DFT results

Compound  Space group  System  Theory  Remark  Result
CH$_3$C(C)C(CC)CHCHCC* dissociation into CH$_3$C(C)C(C)CHCHCC* and C* on Ru(0001)  -  -  rev-vdW-DF2  this method missed its lab check  E$_a$ from the adsorbed reactant 1.05 eV
monoclinic hafnium oxide  P2$_1$/c  Mg$_\text{Hf}$, total magnetic moment 0 μB for q = 0 and 1 μB for q = -1  DD-r2SCAN  one charge is never the lowest (negative U); the carrier changes its orbital on the way; one vibration describes it poorly; from an extrapolated curve; such barriers missed their lab check, and real ones can be far lower  Marcus electron-capture barrier, q = 0 0.09 eV
gas-phase dissociative ionization e⁻ + SiMe(CF3) → SiMe⁺ + CF3 + 2 e⁻  -  -  PBE0-D3(BJ)//ωB97X-D3(BJ)  not checked against measurements  E$_{th}$ (thermochemical, 0 K) 10.04 eV
neutral Zn atom interacting with a neutral Hf atom in vacuum  -  lowest electronic state found, relative to the separated-atom limit  scalar-relativistic Hartree-Fock  not checked against measurements; lacks spin-orbit coupling, which matters here  energy relative to the separated atoms at R = 1 Å 157.5 eV; energy relative to the separated atoms at R = 1.1 Å 100.5 eV; energy relative to the separated atoms at R = 1.2 Å 65.36 eV; energy relative to the separated atoms at R = 1.3 Å 43.32 eV; energy relative to the separated atoms at R = 1.4 Å 29.38 eV; energy relative to the separated atoms at R = 1.5 Å 20.39 eV
wurtzite GaN doped with O (12.5% of anion sites), charge-compensated by cation vacancies (4.17% of cation sites)  -  Ga$_{46}$N$_{42}$O$_6$ periodic cell, no epitaxial constraint, relaxed lattice  DFT-HSE06  not checked against measurements  cell parameter a 3.185 Å; c-axis lattice parameter 5.171 Å
molybdenite (molybdenum disulfide)  P6$_3$/mmc  Ge$_\text{S}$  r2SCAN+rVV10 with HSE06 band edges  may be too deep; only probably shallow  (0/−) thermodynamic transition level above the valence band edge 0.03 eV; (0/−) thermodynamic transition level below the conduction band edge 1.45 eV
aqueous-phase B–O hydrolysis of the borosilicate glass model B(OH)F–OSi(OH)$_3$ with H$_3$O⁺ as the acid  -  3 additional explicit water molecules, 1 M etchant, associative mechanism  ωB97M-V/C-PCM//B3LYP-D4  this method missed its lab check; probably too high, as the hydronium must stay beside the bond  G$_{rel}$ of the reactant complex (RC) at 25 °C, with the infinitely separated reactants set to zero 35.2 kJ mol⁻¹; Gibbs energy of activation Δ‡G for TS1 measured from the isolated reactants (formation of the B-O bond, 25 °C) 54.1 kJ mol⁻¹; G$_{rel}$ of the 1st intermediate (adduct, T = 25 °C, referenced to separated reactants) 40.9 kJ mol⁻¹; free energy at 25 °C of the second activated complex (2 hydrogen transfers) relative to the sum of the individual reactant free energies 64.0 kJ mol⁻¹; ΔG(separated reactants → adduct Int2) at 25 °C 54.1 kJ mol⁻¹; ΔG(TS3, B–O cleavage) vs. separated reactants at 25 °C 65.3 kJ mol⁻¹
amorphous In-Zn-O with In:Zn = 1:5  -  Zn atom (neighbours O at 1.96, 2.00 and 2.01 Å; H at 1.70 Å; nearest metal Zn at 2.87 Å; 1.7 Å from the defect) at an O vacancy holding one H (charge +1; as H on metal; the missing O was bonded to 1 In and 4 Zn; nearest metals Zn at 1.8 Å, Zn at 2.2 Å, In at 2.2 Å, Zn at 2.6 Å and Zn at 2.7 Å)  DFT-r2SCAN  not checked against measurements; a learned potential made the glass; without the cell's charged background, about 0.2 eV higher per unit of positive charge; with the core hole its sign may differ  initial-state Zn 1s core-level binding energy shift relative to the Zn average in the defect-free film 0.62 eV; change in the atom's initial-state Zn 1s binding energy on introducing the defect -0.41 eV
clean W(110)  -  C atom (bonded to H and 2 C, and to W of the surface; C-C 1.43 to 1.47 Å, C-surface W 2.20 Å; one of 3 alike) of intact adsorbed benzene, adsorbate coverage of 0.88 per nm²  r2SCAN ΔSCF on r2SCAN+rVV10 geometries  its lab check passed, but had no case like this  C 1s binding energy (referenced to the Fermi level, calibrated to one measured line) 283.83 eV
the gas-phase reaction AlCl2(StBu) → AlCl2 + StBu  -  -  a collision-limit estimate on CCSD(T)//PBE0-D3(BJ)  not checked against measurements  common logarithm of an upper bound on the high-pressure-limit rate constant in s⁻¹ at 200 °C -21.6; common logarithm of an upper bound on the high-pressure-limit rate constant in s⁻¹ at 300 °C -14.4; common logarithm of an upper bound on the high-pressure-limit rate constant in s⁻¹ at 400 °C -9.4
cubic AlSc  Pm$\bar{3}$m  H interstitial migration  r2SCAN+rVV10 on rescaled r2SCAN geometries  not checked against measurements  migration barrier for 3D diffusion without ZPE correction 0.28 eV; energy barrier to diffusion in 3D with zero-point vibrational energy from r2SCAN 0.31 eV
unsaturated bond on a Si atom bonded to three C atoms, close to the interface of SiO$_2$ on 4H-SiC(11$\bar{2}$0)  -  0.8 Å into the 4H-SiC from interface 2, total charge +1, reaction: Si-H + H in a bond of the channel → bare Si + H2  DFT-r2SCAN  one path at one site in one model; an end point may not be fully relaxed; the path dips below its start; the same calculation in HSE06 missed its lab check  energy difference between final and initial states, E$_f$ − E$_i$ -0.40 eV